Simulation summary

* ZnRh2Mg2 (P4/mbm), neutral antisite Mg on the Zn sublattice, 40-atom simulation cell, with respect to the elemental phases: r2SCAN formation energy E_f 0.31 eV
* NiFrBr3 (P63/mmc), neutral Ni monovacancy, 30-atom simulation cell, with respect to the elemental phases: r2SCAN formation energy E_f 3.27 eV
* Y8CSe3S4 (R-3m), neutral S monovacancy (site 2 of 2), 32-atom simulation cell, with respect to the elemental phases: HSE06 (remark: doubtful: it includes the strain energy of another functional's geometry) formation energy E_f 4.60 eV
* Al5CuTi6 (Cmmm), neutral antisite Ti on the Al sublattice (site 2 of 3), 36-atom simulation cell, with respect to the elemental phases: r2SCAN formation energy E_f 1.33 eV
* Zn8NbZr2Hf (Cm), neutral antisite Zn on the Zr sublattice (next to 1 Hf, 12 Zn and 3 Zr), 36-atom simulation cell, with respect to the elemental phases: PBEsol formation energy E_f 0.55 eV
* Al2Cu3CoHf2 (P3m1), neutral antisite Al on the Cu sublattice (next to 3 Al, 1 Co, 3 Cu and 4 Hf), 32-atom simulation cell, with respect to the elemental phases: optB88-vdW (remark: doubtful: it includes the strain energy of another functional's geometry) formation energy E_f -0.03 eV
* AlSc6Mg5 (Cmmm), neutral H in an interstitial position, 36-atom simulation cell, with respect to the elemental phases: HSE06 (remark: doubtful: it includes the strain energy of another functional's geometry) formation energy E_f -0.49 eV
* LuCsTe2 (R-3m), neutral Cs monovacancy, 28-atom simulation cell, with respect to the elemental phases: HSE06 (remark: doubtful: it includes the strain energy of another functional's geometry) formation energy E_f 2.53 eV
* Pt11W3 (Pm), neutral W monovacancy (site 2 of 2), 28-atom cell, Pt-rich growth conditions: PBEsol formation energy E_f 1.10 eV
* Y4AsPSe2 (P2/m), neutral antisite Se on the As sublattice, 32-atom simulation cell, with respect to the elemental phases: r2SCAN+SOC (remark: doubtful: it includes the strain energy of another functional's geometry) formation energy E_f -0.29 eV
* HgCd7S7Se (Cm), neutral interstitial Cd, 32-atom simulation cell, with respect to the elemental phases: HSE06 (remark: doubtful: it includes the strain energy of another functional's geometry) formation energy E_f 1.21 eV
* Y6SbTe3S2 (C2/m), neutral interstitial Y, 36-atom simulation cell, with respect to the elemental phases: r2SCAN formation energy E_f 4.23 eV
* CuAu2Pd5 (I4/mmm), neutral Cu monovacancy, 32-atom simulation cell, with respect to the elemental phases: r2SCAN+SOC (remark: doubtful: it includes the strain energy of another functional's geometry) formation energy E_f 1.18 eV
* La2H2Cl3I (P3m1), neutral interstitial Cl, 32-atom simulation cell, with respect to the elemental phases: SevenNet-l3i5+D3(BJ) (machine-learned potential) formation energy E_f -0.24 eV
* Pb7S5Se2 (R-3m), neutral S monovacancy (site 3 of 3), 42-atom simulation cell, with respect to the elemental phases: LDA (remark: doubtful: it includes the strain energy of another functional's geometry) formation energy E_f 2.53 eV
* Mg2TiRh4In (P4/mmm), neutral Rh vacancy, 32-atom cell, from the pure elements: HSE06 (remark: doubtful: it includes the strain energy of another functional's geometry) formation energy E_f 2.34 eV
* Hg4MgSeTe4 (Imm2), neutral Hg monovacancy (site 4 of 4), 30-atom simulation cell, with respect to the elemental phases: r2SCAN+D3(BJ)-ATM formation energy E_f 1.91 eV
* Ru3Te8 (R-3), neutral interstitial Ru, 33-atom cell, Ru-rich growth conditions: PBEsol formation energy E_f -1.55 eV
* SnSi3C2Ge2 (Fmm2), neutral Si monovacancy (site 1 of 2), 32-atom simulation cell, with respect to the elemental phases: r2SCAN (remark: doubtful: the cells may differ in a second way, such as a distortion that only some of them made, so their differences needn't come from the stated change) formation energy E_f -0.12 eV
* Al2GaIn2As5 (Imm2), neutral antisite Al on the As sublattice (site 1 of 5), 30-atom simulation cell, with respect to the elemental phases: MACE-MPA-0+D3(BJ) (machine-learned potential) formation energy E_f 2.13 eV
* Al3CuNi2 (P21/m), neutral Ni monovacancy (site 1 of 2), 24-atom simulation cell, with respect to the elemental phases: PET-OMat-S (machine-learned potential) formation energy E_f 1.23 eV
* PtTl2Cl5Br (I4mm), neutral H in an interstitial position, 36-atom simulation cell, with respect to the elemental phases: r2SCAN formation energy E_f 0.59 eV
* Pd8YCaB2 (P-31m), neutral antisite Y on the Pd sublattice (13-fold site), 36-atom simulation cell, with respect to the elemental phases: r2SCAN formation energy E_f 0.98 eV
* Al2Co3Ir2Ti (P-4m2), neutral antisite Al on the Co sublattice (8-fold site), 32-atom simulation cell, with respect to the elemental phases: MACE-MPA-0 (machine-learned potential) formation energy E_f -1.75 eV
* Zn5MgS5Te (P3m1), neutral Zn monovacancy (site 2 of 5), 48-atom simulation cell, with respect to the elemental phases: HSE06 (remark: doubtful: it includes the strain energy of another functional's geometry) formation energy E_f 3.84 eV
* GaCu6Au (P-6m2), neutral Cu monovacancy (site 2 of 2), 24-atom simulation cell, with respect to the elemental phases: r2SCAN-L (remark: doubtful: it includes the strain energy of another functional's geometry) formation energy E_f 0.63 eV
* Ru2ZrBa3O9 (P63/mmc), neutral Ba monovacancy (site 2 of 2), 30-atom simulation cell, with respect to the elemental phases: LAK (remark: doubtful: it includes the strain energy of another functional's geometry) formation energy E_f 7.09 eV
* Ni4HfSi2 (P42/mnm), neutral Ni monovacancy, 28-atom simulation cell, with respect to the elemental phases: PBEsol formation energy E_f 1.93 eV
* Mg2CaS3 (Immm), neutral Mg monovacancy, 30-atom simulation cell, with respect to the elemental phases: PBEsol (remark: doubtful) formation energy E_f 5.58 eV
* Rh7Y (Fm-3m), neutral Rh monovacancy (next to 12 Rh), 32-atom cell, Y-rich growth conditions: PET-OMat-S (machine-learned potential) formation energy E_f 2.35 eV
* PtRbCsC2 (P3m1), neutral interstitial C, 30-atom simulation cell, with respect to the elemental phases: r2SCAN (remark: doubtful) formation energy E_f 2.71 eV
* Bi2ScNaO6 (R3), neutral interstitial O, 30-atom simulation cell, with respect to the elemental phases: r2SCAN+D3(BJ) formation energy E_f 0.83 eV